Relaxed structures from a DFT study of Y on Ga's site at the threading screw (c-type) dislocation in GaN (P63mc)

They can include metastable forms and reference structures, such as a clean host or a free molecule. Learned potentials proposed many of the starting structures, and made any amorphous part.

The defect in the dipole's cell (Ga335N336Y, charge +2, net moment 2 μB), relaxed in r2SCAN:
672
Lattice="17.5781 -19.2567 2.5678 20.6375 19.2567 -2.5087 0 0 10.3674" pbc="T T T"
N 15.391 13.277 -1.38
N 16.973 10.527 -1.336
N 23.314 10.565 -1.301
N 24.895 13.33 -1.286
N 20.141 10.553 -1.24
N 18.548 13.315 -1.179
N 21.722 13.326 -1.153
N 23.293 16.094 -0.979
Ga 13.753 8.697 -0.92
Ga 26.521 8.732 -0.886
N 20.12 16.087 -0.932
Ga 15.353 11.437 -0.796
Ga 15.351 5.952 -0.661
Ga 24.917 5.995 -0.679
Ga 16.947 8.699 -0.684
Ga 23.328 8.731 -0.667
Ga 24.924 11.477 -0.729
Ga 20.136 8.718 -0.598
Ga 18.538 11.459 -0.614
Ga 21.731 11.471 -0.593
Ga 16.935 14.206 -0.561
Ga 18.544 5.964 -0.513
Ga 21.731 5.982 -0.516
Ga 23.32 14.221 -0.501
Ga 23.316 3.249 -0.353
Ga 20.128 14.212 -0.449
Ga 16.958 3.216 -0.333
Ga 20.141 3.227 -0.286
N 4.248 3.238 -0.237
Ga 18.526 16.956 -0.218
Ga 21.705 16.964 -0.21
Ga 12.195 0.483 0.022
Ga 15.382 0.471 -0.016
Ga 18.562 0.473 -0.007
Ga 21.726 0.486 -0.001
Ga 24.858 0.522 -0.024
N 32.808 3.215 0.035
N 7.491 3.225 0.074
N 9.239 0.418 0.222
Ga 2.63 2.288 0.247
Ga 23.338 -2.264 0.367
Ga 5.818 2.287 0.374
Ga 34.463 2.264 0.416
Ga 13.819 -2.281 0.468
N 9.053 5.944 0.507
N 31.231 5.967 0.491
Ga 26.47 -2.276 0.568
Ga 31.256 2.301 0.726
N 29.568 3.217 0.681
N 10.621 8.699 0.691
N 29.658 8.733 0.74
Ga 24.962 -5.036 0.757
N 8.941 -3.145 0.78
N 10.735 3.211 0.832
N 7.428 -5.924 0.921
Ga 12.241 -5.026 0.898
Ga 10.63 -2.267 0.936
Ga 9.04 2.394 0.891
Ga 7.391 5.035 0.881
Ga 32.88 5.036 0.875
N 28.062 5.973 0.936
N 12.223 5.942 0.972
N 13.795 8.694 1.036
Ga 10.651 -7.771 1.141
Ga 28.11 -5.033 1.149
Ga 8.986 7.779 1.148
N 26.485 8.736 1.069
N 31.448 -3.219 1.178
N 15.393 11.44 1.158
N 24.899 11.498 1.226
N 5.813 -3.164 1.325
N 26.463 3.206 1.331
Ga 29.71 5.047 1.334
N 15.373 5.919 1.295
N 24.895 5.969 1.275
N 16.966 8.686 1.27
N 23.311 8.727 1.287
N 18.554 11.466 1.34
Ga 29.737 -7.796 1.435
Ga 9.06 -4.993 1.363
Y 29.635 -1.955 1.352
N 13.798 3.135 1.437
Ga 10.584 5.034 1.4
N 18.552 5.933 1.441
N 21.727 5.952 1.438
N 20.138 8.709 1.355
N 21.725 11.483 1.36
N 16.978 14.229 1.394
Ga 7.477 -7.771 1.5
N 34.533 -3.163 1.545
Ga 12.166 7.788 1.534
Ga 28.114 7.815 1.55
N 20.138 14.239 1.505
N 23.309 14.254 1.453
N 16.971 3.165 1.623
N 23.323 3.19 1.604
Ga 13.76 10.532 1.644
Ga 31.342 -5.056 1.691
N 7.164 -0.377 1.687
N 20.15 3.181 1.67
Ga 26.521 10.569 1.718
N 18.553 16.998 1.735
N 21.716 17.003 1.744
Ga 5.873 -5.035 1.79
N 4.165 -0.392 1.825
N 28.225 0.401 1.761
Ga 28.087 2.36 1.835
Ga 26.517 5.084 1.816
Ga 15.35 7.782 1.837
Ga 24.926 7.822 1.848
Ga 15.374 13.253 1.847
Ga 7.391 -2.261 1.902
N 1.021 -0.409 1.871
N 32.841 -0.358 1.922
N 36.06 -0.407 1.947
N 15.404 0.395 1.939
N 18.582 0.419 1.949
N 24.954 0.428 1.939
Ga 13.756 5.03 1.867
Ga 16.954 10.525 1.895
Ga 23.331 10.563 1.929
Ga 24.925 13.316 1.942
N 12.232 0.289 1.97
N 21.766 0.428 1.957
Ga 18.546 7.791 1.995
Ga 21.736 7.809 1.999
Ga 20.14 10.548 1.99
Ga 18.544 13.286 2.05
Ga 12.23 2.227 2.058
Ga 16.952 5.042 2.092
Ga 23.331 5.068 2.079
Ga 21.732 13.302 2.076
Ga 4.245 -2.283 2.201
N 20.205 -2.325 2.248
Ga 32.911 -2.309 2.187
N 2.622 2.349 2.202
Ga 20.144 5.053 2.157
Ga 23.32 16.054 2.248
N 15.395 -16.03 2.328
N 18.61 -16.023 2.264
N 17.012 -2.336 2.266
N 23.414 -2.319 2.328
Ga 8.801 0.347 2.321
Ga 15.384 2.289 2.311
Ga 24.921 2.329 2.274
N 5.806 2.371 2.324
Ga 20.132 16.04 2.297
N 13.831 -2.362 2.419
N 29.489 0.045 2.363
Ga 18.563 2.3 2.388
Ga 21.743 2.312 2.385
N 34.452 2.35 2.375
N 17.003 -13.289 2.512
N 20.214 -13.286 2.516
N 18.613 -5.07 2.473
N 21.813 -5.064 2.518
N 18.611 -10.549 2.605
N 17.012 -7.811 2.624
N 20.214 -7.808 2.608
N 15.417 -5.079 2.574
N 26.671 -2.325 2.559
Ga 2.598 0.461 2.605
Ga 5.714 0.469 2.606
N 13.795 -13.288 2.668
N 23.427 -13.294 2.695
N 15.406 -10.55 2.686
N 21.818 -10.549 2.68
N 23.416 -7.802 2.743
N 25.015 -5.049 2.715
Ga 13.844 -0.463 2.74
Ga 17.003 -0.454 2.688
Ga 20.175 -0.446 2.69
Ga 23.351 -0.432 2.715
Ga 26.517 -0.432 2.725
Ga 34.485 0.447 2.72
Ga 37.656 0.455 2.687
N 31.274 2.519 2.7
Ga 17.017 -16.974 2.82
N 13.813 -7.815 2.791
N 12.231 -5.092 2.85
Ga 31.408 0.656 2.789
N 7.424 5.053 2.835
N 32.867 5.115 2.828
N 25.018 -10.556 2.912
N 12.202 -10.536 2.915
N 10.681 -2.424 2.892
N 8.964 2.262 2.855
N 26.606 -7.803 3.023
Ga 18.614 -3.202 2.965
Ga 21.8 -3.193 2.999
Ga 4.2 3.211 2.989
Ga 15.423 -14.224 3.142
Ga 18.609 -14.22 3.07
N 10.611 -7.771 3.097
N 28.213 -5.05 3.125
Ga 15.444 -3.211 3.054
Ga 10.715 -0.542 3.092
N 9.033 7.762 3.105
Ga 21.792 -14.219 3.155
Ga 17.02 -11.469 3.241
Ga 20.203 -11.465 3.241
Ga 17.029 -5.961 3.194
Ga 20.208 -5.953 3.17
Ga 25.012 -3.172 3.163
Ga 15.434 -8.717 3.339
Ga 18.615 -8.712 3.251
Ga 21.798 -8.708 3.314
Ga 23.391 -5.944 3.293
N 9.01 -4.996 3.322
Ga 7.373 3.179 3.284
Ga 32.927 3.254 3.274
N 29.638 5.057 3.29
Ga 13.833 -11.463 3.395
Ga 23.384 -11.469 3.401
N 29.789 -7.804 3.392
Ga 13.856 -5.975 3.375
Ga 12.308 -3.247 3.352
N 10.629 4.972 3.359
Ga 24.975 -8.714 3.528
N 7.434 -7.754 3.457
N 12.208 7.75 3.492
N 28.07 7.806 3.506
Ga 12.242 -8.702 3.571
Ga 26.562 -5.954 3.581
N 31.421 -5.075 3.646
N 29.965 -2.398 3.568
N 13.797 10.522 3.6
Ga 10.654 -11.458 3.69
Ga 10.657 -5.938 3.722
N 5.844 -4.982 3.748
Ga 28.242 -3.244 3.729
Ga 8.978 5.927 3.731
Ga 31.3 5.966 3.718
N 26.488 10.57 3.674
N 27.98 2.297 3.789
N 13.798 4.986 3.823
N 26.466 5.057 3.771
N 15.381 7.761 3.792
N 24.897 7.809 3.802
N 16.971 10.532 3.847
N 15.388 13.294 3.8
Ga 9.064 -8.692 3.904
Ga 28.153 -8.717 3.86
N 7.43 -2.182 3.86
Ga 29.668 3.242 3.896
N 18.557 7.778 3.947
Ga 10.574 8.695 3.918
N 20.141 10.553 3.943
N 23.314 10.566 3.883
N 24.896 13.331 3.898
Ga 29.762 -5.979 4.02
Ga 9.076 -3.181 3.979
N 12.24 2.179 4.003
Ga 10.568 3.148 4.005
N 16.97 5.011 4.046
N 23.309 5.041 4.032
N 21.728 7.796 3.952
Ga 29.705 8.728 3.968
N 18.549 13.313 4.005
N 21.722 13.326 4.031
Ga 7.476 -5.935 4.149
N 32.998 -2.257 4.139
N 20.143 5.026 4.109
N 4.256 -2.235 4.156
N 24.885 2.288 4.227
Ga 12.16 5.936 4.199
Ga 28.109 5.989 4.167
N 23.293 16.093 4.205
Ga 29.799 -0.665 4.28
N 15.385 2.247 4.264
N 18.561 2.265 4.342
N 21.732 2.275 4.338
Ga 13.755 8.695 4.265
Ga 26.52 8.736 4.299
N 20.118 16.084 4.252
Ga 31.408 -3.304 4.432
Ga 15.352 11.444 4.386
Ga 5.889 -3.187 4.548
N 5.868 0.521 4.543
Ga 15.351 5.951 4.522
Ga 24.917 5.998 4.506
Ga 16.946 8.7 4.5
Ga 23.327 8.732 4.518
Ga 24.924 11.478 4.455
N 16.978 -0.489 4.643
N 20.163 -0.481 4.644
N 2.65 0.5 4.557
N 37.676 0.494 4.64
Ga 26.498 3.282 4.566
Ga 20.137 8.718 4.586
Ga 18.539 11.457 4.571
Ga 21.731 11.471 4.591
Ga 16.939 14.202 4.627
N 13.777 -0.506 4.698
N 23.329 -0.475 4.668
N 26.448 -0.462 4.679
N 31.333 0.45 4.722
N 34.5 0.49 4.674
Ga 13.754 3.207 4.656
Ga 18.545 5.964 4.671
Ga 21.732 5.981 4.668
Ga 20.128 14.211 4.736
Ga 23.32 14.22 4.683
N 17.01 -16.916 4.777
Ga 34.536 -3.234 4.767
Ga 23.322 3.248 4.833
N 18.599 -3.225 4.92
Ga 7.508 -0.44 4.915
Ga 27.98 0.618 4.894
N 4.255 3.233 4.947
Ga 16.958 3.215 4.85
Ga 20.145 3.226 4.898
N 18.608 -14.175 5.024
N 15.393 -3.23 5.01
N 21.806 -3.222 4.954
Ga 18.523 16.952 4.966
Ga 21.704 16.963 4.974
N 15.411 -14.176 5.097
N 21.804 -14.171 5.108
N 17.007 -5.964 5.148
N 20.213 -5.964 5.124
N 25.026 -3.212 5.124
Ga 1.059 -0.463 5.098
Ga 4.256 -0.457 5.054
Ga 32.921 -0.508 5.125
N 10.497 -0.429 5.08
N 17.01 -11.44 5.195
N 20.211 -11.44 5.193
N 18.612 -8.702 5.204
N 23.422 -5.963 5.25
Ga 36.095 -0.476 5.171
Ga 12.213 0.476 5.183
Ga 15.39 0.47 5.163
Ga 18.57 0.472 5.177
Ga 21.741 0.485 5.185
Ga 24.888 0.519 5.157
N 32.832 3.228 5.231
N 13.812 -11.427 5.349
N 15.408 -8.699 5.293
N 21.817 -8.706 5.268
N 13.799 -5.962 5.332
N 12.178 -3.215 5.314
N 7.499 3.221 5.259
N 23.412 -11.455 5.355
Ga 2.635 2.286 5.43
Ga 18.606 -16.048 5.493
N 12.201 -8.696 5.527
N 25.015 -8.725 5.483
N 26.618 -5.972 5.537
Ga 17.009 -2.283 5.494
Ga 20.194 -2.279 5.474
Ga 23.381 -2.267 5.544
N 9.304 0.32 5.465
Ga 15.432 -16.053 5.553
N 10.611 -11.451 5.646
Ga 5.828 2.28 5.554
Ga 34.477 2.266 5.603
Ga 17.02 -13.297 5.741
Ga 20.197 -13.294 5.745
N 10.592 -5.934 5.682
Ga 18.613 -5.034 5.703
Ga 21.798 -5.031 5.747
N 28.25 -3.195 5.679
Ga 13.832 -2.283 5.651
N 9.051 5.944 5.69
N 31.238 5.97 5.676
Ga 18.612 -10.542 5.836
N 28.202 -8.734 5.817
Ga 20.206 -7.787 5.838
Ga 15.429 -5.037 5.804
Ga 26.565 -2.253 5.789
Ga 13.853 -13.276 5.898
Ga 23.376 -13.304 5.922
Ga 15.433 -10.536 5.918
Ga 21.795 -10.543 5.91
N 9.021 -8.693 5.859
Ga 17.023 -7.787 5.855
Ga 24.982 -5.026 5.945
Ga 31.281 2.268 5.886
N 29.604 3.209 5.851
N 10.62 8.694 5.874
N 29.659 8.735 5.924
Ga 13.837 -7.789 6.022
Ga 23.39 -7.789 5.971
N 29.807 -5.969 5.975
N 8.957 -3.149 5.96
N 10.731 3.211 6.003
Ga 24.977 -10.559 6.139
Ga 12.245 -10.535 6.143
N 7.431 -5.922 6.106
Ga 12.249 -5.032 6.082
Ga 10.652 -2.27 6.09
Ga 9.049 2.393 6.065
Ga 7.393 5.032 6.065
Ga 32.886 5.037 6.059
N 28.072 5.967 6.122
Ga 26.565 -7.799 6.249
N 12.222 5.94 6.155
N 13.795 8.691 6.22
Ga 10.653 -7.769 6.324
Ga 28.15 -5.051 6.344
Ga 8.984 7.777 6.331
N 26.489 8.734 6.254
N 15.394 11.434 6.338
N 31.389 -3.178 6.371
N 24.901 11.499 6.41
Ga 9.066 -4.992 6.545
N 5.815 -3.164 6.508
N 26.51 3.172 6.523
Ga 29.719 5.033 6.511
N 15.376 5.92 6.478
N 24.907 5.957 6.46
N 16.968 8.685 6.453
N 20.141 8.708 6.539
N 23.316 8.723 6.471
N 18.555 11.465 6.524
N 21.726 11.482 6.544
Ga 29.743 -7.803 6.624
N 13.801 3.142 6.616
Ga 10.583 5.034 6.577
N 18.555 5.932 6.625
N 21.733 5.949 6.622
N 16.975 14.225 6.581
N 23.308 14.254 6.637
Ga 7.478 -7.769 6.684
N 34.526 -3.174 6.724
Ga 29.731 -2.278 6.744
Ga 12.166 7.786 6.717
Ga 28.117 7.81 6.733
N 20.137 14.239 6.689
N 16.973 3.166 6.806
N 23.335 3.185 6.788
Ga 13.76 10.529 6.828
Ga 31.335 -5.061 6.875
N 7.174 -0.378 6.876
N 28.248 0.361 6.865
N 20.155 3.18 6.853
Ga 26.523 10.569 6.902
N 18.545 16.996 6.918
N 21.711 17.003 6.928
Ga 5.874 -5.035 6.974
N 4.168 -0.394 7.004
Ga 28.145 2.309 7.038
Ga 13.758 5.034 7.05
Ga 26.532 5.064 7
Ga 15.352 7.782 7.021
Ga 24.931 7.815 7.031
Ga 15.374 13.242 7.037
Ga 7.398 -2.274 7.081
N 1.026 -0.41 7.053
N 32.899 -0.386 7.092
N 36.074 -0.413 7.129
N 12.244 0.319 7.146
N 15.406 0.4 7.12
N 18.584 0.42 7.133
N 21.772 0.427 7.141
N 24.978 0.412 7.119
Ga 16.955 10.522 7.078
Ga 23.333 10.562 7.113
Ga 24.927 13.319 7.126
N 29.54 -0.303 7.169
Ga 12.226 2.252 7.233
Ga 18.548 7.79 7.179
Ga 21.739 7.807 7.183
Ga 20.141 10.547 7.174
Ga 18.544 13.285 7.235
Ga 16.954 5.043 7.276
Ga 20.147 5.052 7.34
Ga 23.337 5.063 7.262
Ga 21.732 13.302 7.26
N 18.616 -16.023 7.449
Ga 4.245 -2.284 7.386
N 17.009 -2.333 7.449
N 20.2 -2.325 7.43
Ga 32.918 -2.309 7.368
N 2.624 2.348 7.386
Ga 23.318 16.055 7.432
N 15.405 -16.026 7.511
N 23.398 -2.324 7.501
Ga 8.781 0.359 7.495
Ga 15.384 2.294 7.494
Ga 24.937 2.316 7.454
N 5.813 2.37 7.503
Ga 20.128 16.04 7.48
N 13.828 -2.349 7.604
Ga 18.565 2.301 7.571
Ga 21.749 2.31 7.569
N 34.452 2.337 7.562
N 17.006 -13.287 7.696
N 20.216 -13.288 7.7
N 18.61 -5.069 7.657
N 21.809 -5.066 7.702
N 18.611 -10.548 7.789
N 17.011 -7.809 7.808
N 20.212 -7.809 7.791
N 15.414 -5.074 7.758
N 26.617 -2.336 7.756
Ga 2.6 0.46 7.789
Ga 5.706 0.469 7.791
N 13.801 -13.281 7.855
N 23.427 -13.299 7.88
N 21.817 -10.551 7.864
N 15.407 -10.545 7.871
N 23.412 -7.808 7.926
N 25.008 -5.061 7.899
Ga 13.854 -0.453 7.927
Ga 17.004 -0.452 7.872
Ga 20.177 -0.445 7.873
Ga 23.359 -0.436 7.894
Ga 26.553 -0.431 7.93
Ga 34.505 0.438 7.909
Ga 31.44 0.536 7.939
Ga 37.662 0.452 7.871
N 31.249 2.396 7.876
Ga 17.023 -16.973 8.005
N 13.81 -7.807 7.976
N 12.222 -5.073 8.036
N 8.98 2.226 8.035
N 7.433 5.036 8.018
N 32.852 5.079 8.013
N 25.014 -10.563 8.094
N 12.203 -10.532 8.1
Ga 18.609 -3.201 8.149
N 10.666 -2.36 8.059
N 26.596 -7.821 8.202
Ga 15.44 -3.207 8.239
Ga 21.788 -3.194 8.181
Ga 4.203 3.209 8.173
Ga 15.426 -14.222 8.326
Ga 18.611 -14.22 8.254
Ga 21.794 -14.224 8.339
N 10.609 -7.764 8.282
N 28.197 -5.116 8.282
Ga 24.965 -3.182 8.345
Ga 10.807 -0.497 8.265
N 9.032 7.757 8.29
Ga 17.019 -11.467 8.425
Ga 20.203 -11.467 8.424
Ga 18.613 -8.712 8.435
Ga 17.025 -5.958 8.378
Ga 20.205 -5.954 8.354
Ga 32.893 3.208 8.441
Ga 15.431 -8.713 8.524
Ga 21.795 -8.711 8.498
Ga 23.384 -5.951 8.477
N 9.011 -4.976 8.507
Ga 12.295 -3.226 8.527
Ga 7.376 3.163 8.477
N 10.631 4.969 8.54
N 29.639 5.028 8.474
Ga 13.834 -11.459 8.581
Ga 23.382 -11.473 8.585
N 29.788 -7.812 8.58
N 7.435 -7.749 8.641
Ga 13.85 -5.965 8.56
Ga 24.968 -8.724 8.711
N 29.892 -2.506 8.723
N 12.207 7.749 8.675
N 28.071 7.798 8.69
Ga 12.24 -8.699 8.755
Ga 26.547 -5.98 8.771
N 31.416 -5.101 8.822
Ga 28.114 -3.295 8.83
N 13.792 10.524 8.783
Ga 10.655 -11.458 8.874
Ga 10.653 -5.931 8.908
N 5.845 -4.975 8.932
Ga 8.98 5.923 8.917
Ga 31.295 5.952 8.9
N 26.488 10.567 8.857
Ga 28.149 -8.723 9.043
N 7.426 -2.158 9.041
N 27.966 2.254 8.994
N 13.8 4.988 9.007
N 26.465 5.047 8.953
N 15.38 7.763 8.976
N 24.897 7.807 8.985
Ga 9.064 -8.69 9.088
Ga 29.65 -0.672 9.123
Ga 29.64 3.217 9.095
N 18.558 7.777 9.131
N 21.727 7.796 9.135
Ga 10.573 8.693 9.102
Ga 29.745 -5.985 9.211
Ga 9.065 -3.16 9.173
N 12.253 2.187 9.182
Ga 10.606 3.165 9.227
N 16.97 5.012 9.23
N 23.307 5.041 9.215
Ga 29.704 8.724 9.151
Ga 7.476 -5.928 9.333
N 32.987 -2.269 9.31
N 4.252 -2.231 9.34
N 20.142 5.027 9.293
Ga 28.107 5.979 9.349
N 15.386 2.248 9.447
N 24.87 2.283 9.404
Ga 12.164 5.938 9.384
N 18.559 2.265 9.525
N 21.726 2.277 9.521
Ga 31.414 -3.338 9.603
Ga 5.889 -3.177 9.735
N 2.639 0.5 9.742
N 5.838 0.535 9.721
Ga 26.489 3.266 9.743
N 16.968 -0.489 9.827
N 20.15 -0.482 9.826
N 23.304 -0.478 9.847
N 37.664 0.491 9.825
Ga 13.76 3.208 9.844
N 13.759 -0.5 9.882
N 26.402 -0.462 9.903
N 31.236 0.331 9.901
N 34.473 0.479 9.864
N 17.01 -16.918 9.961
Ga 34.526 -3.235 9.956
N 18.586 -3.227 10.103
N 21.777 -3.226 10.137
Ga 7.475 -0.405 10.12
Ga 28.003 0.533 10.103
N 18.607 -14.177 10.207
N 15.382 -3.228 10.194
Ga 4.245 -0.453 10.242
N 10.425 -0.351 10.222
N 15.408 -14.181 10.28
N 21.805 -14.175 10.292
N 17 -5.965 10.332
N 20.205 -5.968 10.308
N 24.939 -3.232 10.299
Ga 1.05 -0.463 10.283
Ga 32.882 -0.516 10.309
N 17.007 -11.442 10.378
N 20.209 -11.443 10.377
N 18.608 -8.705 10.388
N 23.405 -5.975 10.433
Ga 36.081 -0.478 10.357
N 23.412 -11.465 10.539
N 13.806 -11.44 10.535
N 15.403 -8.702 10.477
N 21.812 -8.713 10.452
N 13.791 -5.958 10.515
N 12.154 -3.198 10.489
Ga 15.427 -16.057 10.738
Ga 18.606 -16.049 10.677
N 12.198 -8.699 10.711
N 25.006 -8.738 10.667
N 26.589 -6.001 10.727
N 28.045 -3.282 10.719
Ga 16.999 -2.283 10.679
Ga 20.177 -2.278 10.66
N 10.609 -11.462 10.831
Ga 17.017 -13.299 10.925
Ga 20.197 -13.297 10.929
N 10.587 -5.933 10.866
Ga 18.606 -5.036 10.887
Ga 21.788 -5.034 10.93
Ga 18.61 -10.544 11.02
N 9.02 -8.697 11.043
N 28.197 -8.738 11.001
Ga 17.019 -7.79 11.039
Ga 20.203 -7.791 11.022
Ga 15.424 -5.037 10.988
Ga 13.841 -13.294 11.079
Ga 23.38 -13.313 11.106
Ga 15.428 -10.543 11.101
Ga 21.794 -10.549 11.093
Ga 13.833 -7.789 11.206
Ga 23.385 -7.796 11.155
N 29.782 -5.957 11.168
Ga 24.975 -10.566 11.324
Ga 12.242 -10.541 11.327
Ga 26.555 -7.811 11.434
